Simulation summary

[r2SCAN+rVV10] tetragonal P42/nmc phase of HfO2 with Mg on 3.12% of the cation sublattice, 1.56% of O sites vacant for charge compensation and a further 3.12% vacant without compensation, fully relaxed, single Hf31MgO61 SQS (remark: not checked against measurements; the tetragonal cell is distorted, and is tetragonal only on average; the atoms moved further after the cell was relaxed, which leaves some stress): calculated band gap Eg (counting any defect levels) = 1.57 eV
[HSE06 on r2SCAN+rVV10 geometries] Ca/Nb co-substituted wurtzite GaN with cation-site fractions of 8.33% Ca and 4.17% Nb, fully relaxed, single Ga42Ca4Nb2N48 SQS (remark: this method missed its lab check): calculated band gap Eg (counting any defect levels) = 2.84 eV